First-principles data

Within ωB97M-V without VV10//ωB97X-D3(BJ), gaseous Si(OMe) (name: methoxosilicon) is found to have a permanent dipole moment (PDM) of 1.53 D.
Within scalar-relativistic r²SCAN, an isolated system of one neutral mercury atom and one neutral bismuth atom (lowest state identified, negative values mean the bismuth end is negative) is found to have a dipole moment at R = 2.8 Å of 0.41 D and a dipole moment at R = 3 Å of 0.29 D.
Within ωB97M-V without VV10//ωB97X-D3(BJ), gaseous Zr(NMe2)2 (name: bis(dimethylamido)zirconium) (remark: a ground state's spin is unsure; spin-contaminated) is found to have a permanent dipole moment (PDM) of 0.54 D.
Within scalar-relativistic r²SCAN, an isolated pair of neutral Cr and Sb atoms (lowest electronic state found, positive if the Sb end is positive) is found to have a dipole moment at R = 2.2 Å of -3.56 D and a dipole moment at R = 2.4 Å of -3.65 D.
gaseous ReOF3 (name: trifluorooxorhenium) was studied in ωB97M-V without VV10//ωB97X-D3(BJ), where its permanent dipole moment (PDM) equals 1.25 D.
Within ωB97M-V without VV10//ωB97X-D3(BJ), gaseous [CuCl]2 (name: copper monochloride dimer) is found to have a permanent dipole moment (PDM) of 0.01 D.
gaseous POF3 was studied in PBE0-D3(BJ), where its static dipole moment equals 1.86 D, its energy of the highest occupied molecular orbital (HOMO) equals -10.47 eV, its computed HOMO/LUMO gap, ΔE(H-L) equals 9.91 eV, its vibrational zero-point energy equals 37.9 kJ/mol and its S°(298 K) equals 286 J/(mol K).
Within PBE0-D3(BJ), gaseous GaH2(SH) is found to have a dipole moment of the molecule, μ of 1.17 D, a HOMO eigenvalue of -7.73 eV, a computed HOMO-LUMO separation of 6.21 eV, a zero-point correction of 60.1 kJ/mol, a S°(298 K) of 278 J/(mol K) and a strongest IR band position (harmonic) of 2029 cm⁻¹.
gaseous BCl3(OMe2) (name: trichloro(dimethyl ether)boron) was studied in ωB97M-V without VV10//ωB97X-D3(BJ), where its permanent dipole moment (PDM) equals 6.05 D.
gaseous Sc(NH2) (name: amidoscandium) was studied in ωB97M-V without VV10//ωB97X-D3(BJ), where its permanent dipole moment (PDM) equals 0.03 D.
Within PBE0-D3(BJ), gaseous [Ba(OEt)2]2 is found to have a dipole moment of the molecule, μ of 8.00 D, a HOMO eigenvalue of -5.54 eV, a computed HOMO-LUMO separation of 4.55 eV, a zero-point correction of 721.8 kJ/mol, a S°(298 K) of 698 J/(mol K) and a strongest IR band position (harmonic) of 1189 cm⁻¹.
gaseous SiH2(OEt) (name: ethoxodihydridosilicon) was studied in ωB97M-V without VV10//ωB97X-D3(BJ), where its permanent dipole moment (PDM) equals 1.32 D.
Within scalar-relativistic r²SCAN, an isolated system of one neutral chlorine atom and one neutral cadmium atom (lowest state identified, negative values mean the cadmium end is negative) (remark: the basis may hold a barely bound electron too tightly) is found to have a dipole moment at R = 0.45 Å of -2.98 D.
Within scalar-relativistic r²SCAN, an isolated system of one neutral silver atom and one neutral tantalum atom (lowest state identified, negative values mean the tantalum end is negative) is found to have a dipole moment at R = 1.5 Å of 2.43 D, a dipole moment at R = 1.6 Å of 2.21 D, a dipole moment at R = 1.8 Å of 1.62 D, a dipole moment at R = 2 Å of 1.43 D, a dipole moment at R = 2.2 Å of 1.16 D and a dipole moment at R = 2.4 Å of 1.03 D.
gaseous BPhCl2 was studied in PBE0-D3(BJ), where its dipole moment of the molecule, μ equals 2.47 D, its HOMO eigenvalue equals -7.73 eV, its computed HOMO-LUMO separation equals 5.60 eV, its zero-point correction equals 257.7 kJ/mol, its S°(298 K) equals 369 J/(mol K) and its strongest IR band position (harmonic) equals 1271 cm⁻¹.
Within ωB97M-V without VV10//ωB97X-D3(BJ), gaseous (CF3CO)2O (name: trifluoroacetic anhydride) is found to have a permanent dipole moment (PDM) of 1.21 D and a static electronic polarizability (α$_{xx}$ + α$_{yy}$ + α$_{zz}$)/3 of 9.53 Å³.
Within ωB97M-V without VV10//ωB97X-D3(BJ), gaseous SiF2(NEtMe) (name: (ethylmethylamido)difluorosilicon) is found to have a permanent dipole moment (PDM) of 2.89 D.
Within ωB97M-V without VV10//ωB97X-D3(BJ), gaseous Ti(OEt)3 (name: triethoxotitanium) is found to have a permanent dipole moment (PDM) of 0.70 D.
Within PBE0-D3(BJ), gaseous Cd(NH2)2 is found to have a dipole moment of the molecule, μ of 1.48 D, a HOMO eigenvalue of -6.75 eV, a computed HOMO-LUMO separation of 5.84 eV, a zero-point correction of 129.8 kJ/mol, a S°(298 K) of 310 J/(mol K) and a strongest IR band position (harmonic) of 538 cm⁻¹.
gaseous AlF2I was studied in PBE0-D3(BJ), where its static dipole moment equals 1.16 D, its energy of the highest occupied molecular orbital (HOMO) equals -8.42 eV, its computed HOMO/LUMO gap, ΔE(H-L) equals 6.71 eV, its vibrational zero-point energy equals 16.0 kJ/mol and its S°(298 K) equals 319 J/(mol K).
gaseous MoSCl2 (name: dichlorosulfidomolybdenum) was studied in ωB97M-V without VV10//ωB97X-D3(BJ), where its permanent dipole moment (PDM) equals 0.73 D.
Within ωB97M-V without VV10//ωB97X-D3(BJ), gaseous MoF3 (name: molybdenum trifluoride) is found to have a permanent dipole moment (PDM) of 0.01 D.
Within scalar-relativistic r²SCAN, an isolated pair of neutral Ne and Pb atoms (lowest electronic state found, positive if the Pb end is positive) is found to have a dipole moment at R = 2 Å of -1.63 D, a dipole moment at R = 2.2 Å of -1.16 D, a dipole moment at R = 2.4 Å of -0.80 D, a dipole moment at R = 2.6 Å of -0.54 D and a dipole moment at R = 2.8 Å of -0.36 D.
Within scalar-relativistic r²SCAN, an isolated system of one neutral rhodium atom and one neutral silver atom (lowest state identified, negative values mean the silver end is negative) is found to have a dipole moment at R = 0.8 Å of -0.97 D, a dipole moment at R = 0.9 Å of -1.24 D, a dipole moment at R = 1 Å of 0.35 D, a dipole moment at R = 1.1 Å of -0.85 D, a dipole moment at R = 1.2 Å of -1.22 D and a dipole moment at R = 1.3 Å of -0.96 D.
gaseous Zr(NMe2)3(NEt2) was studied in PBE0-D3(BJ), where its dipole moment of the molecule, μ equals 0.30 D, its HOMO eigenvalue equals -5.62 eV, its computed HOMO-LUMO separation equals 5.35 eV, its zero-point correction equals 1001.7 kJ/mol, its S°(298 K) equals 673 J/(mol K) and its strongest IR band position (harmonic) equals 2957 cm⁻¹.
Within PBE0-D3(BJ), gaseous HfF4(AsH3) is found to have a dipole moment of the molecule, μ of 3.83 D, a HOMO eigenvalue of -9.06 eV, a computed HOMO-LUMO separation of 8.20 eV, a zero-point correction of 83.7 kJ/mol, a S°(298 K) of 427 J/(mol K) and a strongest IR band position (harmonic) of 636 cm⁻¹.
Within PBE0-D3(BJ), gaseous WCl5(OSiMe3) is found to have a dipole moment of the molecule, μ of 5.33 D, a HOMO eigenvalue of -8.60 eV, a computed HOMO-LUMO separation of 3.94 eV, a zero-point correction of 321.1 kJ/mol, a S°(298 K) of 586 J/(mol K) and a strongest IR band position (harmonic) of 951 cm⁻¹.
Within ωB97M-V without VV10//ωB97X-D3(BJ), gaseous Ti(NH2)(NMe2) (name: amido(dimethylamido)titanium) (remark: a structure keeps a stray imaginary mode) is found to have a permanent dipole moment (PDM) of 1.15 D.
gaseous ZnCl(dmae) (dmae: 2-dimethylaminoethoxo) was studied in PBE0-D3(BJ), where its dipole moment of the molecule, μ equals 5.52 D, its HOMO eigenvalue equals -7.10 eV, its computed HOMO-LUMO separation equals 6.56 eV, its zero-point correction equals 383.9 kJ/mol, its S°(298 K) equals 418 J/(mol K) and its strongest IR band position (harmonic) equals 1144 cm⁻¹.
Within ωB97M-V without VV10//ωB97X-D3(BJ), gaseous PhCF3 (name: trifluoromethylbenzene) is found to have a permanent dipole moment (PDM) of 2.86 D and a static electronic polarizability (α$_{xx}$ + α$_{yy}$ + α$_{zz}$)/3 of 12.4 Å³.
Within PBE0-D3(BJ), gaseous MoCl4(NH2) is found to have a dipole moment of the molecule, μ of 2.47 D, a HOMO eigenvalue of -7.53 eV, a computed HOMO-LUMO separation of 2.70 eV, a zero-point correction of 83.8 kJ/mol, a S°(298 K) of 404 J/(mol K) and a strongest IR band position (harmonic) of 379 cm⁻¹.
Within scalar-relativistic r²SCAN, an isolated system of one neutral boron atom and one neutral cesium atom (lowest state identified, negative values mean the cesium end is negative) is found to have a dipole moment at R = 1.2 Å of 5.70 D, a dipole moment at R = 1.3 Å of 6.25 D, a dipole moment at R = 1.4 Å of 6.64 D, a dipole moment at R = 1.5 Å of 6.82 D, a dipole moment at R = 1.6 Å of 6.80 D and a dipole moment at R = 1.8 Å of 6.60 D.